{"compound": "HfTiPdAg", "space_group": "P4mm", "method": "r2SCAN meta-GGA", "logarithmic derivative of the magnetic moment with respect to volume": 14.5, "bulk modulus [GPa]": 129}
{"compound": "Hf2V3Ge", "space_group": "P6_3/mmc", "method": "r2SCAN meta-GGA", "ρ × λ (worst axis) [×10⁻¹⁶ Ω m²]": 50.9, "spin polarisation of the current [%]": -11}
{"compound": "MnVS4", "space_group": "P2/m", "method": "r2SCAN+rVV10", "unscreened free-electron (Drude) plasma energy [eV]": 1.88, "smallest eigenvalue of the unscreened plasma frequency tensor [eV]": 0.98, "position of the lowest plasmon resonance [eV]": 7.29, "absorptance averaged over the solar spectrum in the opaque limit [%]": 61, "visible light transmittance of a 10 nm film [%]": 37, "width of the hyperbolic frequency range [eV]": 0.00}
{"compound": "La2Y2CBi2", "space_group": "I4/mmm", "method": "r2SCAN+rVV10", "plasma frequency ωp [eV]": 2.62, "square root of the mean-square Fermi velocity [×10⁵ m/s]": 3.08, "λ × ρ0 [×10⁻¹⁶ Ω m²]": 25.4, "min. plasma freq. [eV]": 2.32, "max. plasma freq. [eV]": 2.75, "ρλ along the most favorable axis [×10⁻¹⁶ Ω m²]": 23.2}
{"compound": "MnRh6Pt", "space_group": "P4/mmm", "method": "r2SCAN meta-GGA", "volume [Å³ per atom]": 14}
{"compound": "C14H12CoN4O2", "space_group": "C2/c", "method": "r2SCAN+rVV10", "ratio of bulk modulus to shear modulus": 3.76, "longitudinal elastic wave velocity (vl) [km s⁻¹]": 3.51, "vt [km s⁻¹]": 1.55, "Debye-averaged speed of sound [km s⁻¹]": 1.75, "ΘD [K]": 241, "minimal lattice thermal conductivity (k_min) [W/(m·K)]": 0.79}
{"compound": "wurtzite-stannite Cu2HgSiS4", "method": "r2SCAN meta-GGA", "mean Bader charge on copper atoms [e]": 0.55, "mean Bader charge on mercury atoms [e]": 0.61, "mean Bader charge on silicon atoms [e]": 2.62, "mean Bader charge on sulfur atoms [e]": -1.08}
{"compound": "Ca3YTe4", "space_group": "Cmmm", "method": "r2SCAN+rVV10", "shortest Y–Te bond length [Å]": 3.11, "shortest Ca–Te bond length [Å]": 3.14}